Computed values

monoclinic C6H6NNaO3S (P2_1/c, #14), vacant H site, site 4e at 0.14 0.08 0.8 by r2SCAN+rVV10 with HSE06 band edges (remark: further charges may be stable) → unpaired electrons (charge 0) 1, unpaired electrons (charge -1) 0.00
zircon-type HfSiO4, Ti interstitial migration, charge state +2, unpaired electrons: 2 by RPA+ on HSE06's orbitals (remark: this method missed its lab check) → migration barrier (along [0 0 1]) 0.31 eV
rock salt LaN (Fm-3m, #225), (311) face, outermost layer a half layer of La, subsurface N, from the bulk band edges by DFT-HSE06 → ionization potential 2.47 eV
pyrope (Al2Mg3Si3O12), vacant Al site by r2SCAN with HSE06 band edges → transition level above valence band (-2/-3) 2.62 eV, transition level below conduction band (-2/-3) 4.43 eV